Computed values

CsNaAg2I4 [I222] | r2SCAN + SOC | spin splitting ΔE_VB 3 meV | valence-band spin-splitting strength α_v 0.09 eV Å | conduction band spin-splitting energy 0.00 meV | conduction-band spin-splitting coefficient α 0.06 eV Å
KBeScTe3 [Cmcm] | r2SCAN + SOC | spin splitting ΔE_VB 0.00 meV | valence-band spin-splitting strength α_v 0.00 eV Å | conduction band spin-splitting energy 0.00 meV | conduction-band spin-splitting coefficient α 0.00 eV Å
phosphorus oxynitride [P1] | r2SCAN + SOC | spin splitting ΔE_VB 0.00 meV | conduction band spin-splitting energy 0.00 meV
LaAgSnTe3 [Cmcm] | r2SCAN + SOC | spin splitting ΔE_VB 0.00 meV | valence-band spin-splitting strength α_v 0.00 eV Å | conduction band spin-splitting energy 0.00 meV | conduction-band spin-splitting coefficient α 0.00 eV Å
Na3NpO4(O2) [P21/c] | r2SCAN + SOC | spin splitting ΔE_VB 0.00 meV | valence-band spin-splitting strength α_v 0.00 eV Å | conduction band spin-splitting energy 0.00 meV | conduction-band spin-splitting coefficient α 0.00 eV Å
Tl2AgPSe4 [I-4] | r2SCAN + SOC | spin splitting ΔE_VB 0.00 meV | valence-band spin-splitting strength α_v 0.07 eV Å | conduction band spin-splitting energy 83 meV
TeSe2 [C2] | r2SCAN + SOC | spin splitting ΔE_VB 200 meV | conduction band spin-splitting energy 13 meV
CsKZrS3 [C2/c] | r2SCAN + SOC | spin splitting ΔE_VB 0.00 meV | valence-band spin-splitting strength α_v 0.00 eV Å | conduction band spin-splitting energy 0.00 meV | conduction-band spin-splitting coefficient α 0.00 eV Å
RbKMgCl4 [I4mm] | r2SCAN + SOC | spin splitting ΔE_VB 0.00 meV | conduction band spin-splitting energy 0.00 meV
C10H10CdCl2N2S2 [C2/c] | r2SCAN + SOC | spin splitting ΔE_VB 0.00 meV | valence-band spin-splitting strength α_v 0.00 eV Å | conduction band spin-splitting energy 0.00 meV | conduction-band spin-splitting coefficient α 0.00 eV Å
WTe3O12 [P2] | r2SCAN + SOC | spin splitting ΔE_VB 0.00 meV | conduction band spin-splitting energy 0.00 meV | conduction-band spin-splitting coefficient α 0.09 eV Å
Rb2Ac2ZrS6 [C2/m] | r2SCAN + SOC | spin splitting ΔE_VB 0.00 meV | valence-band spin-splitting strength α_v 0.00 eV Å | conduction band spin-splitting energy 0.00 meV | conduction-band spin-splitting coefficient α 0.00 eV Å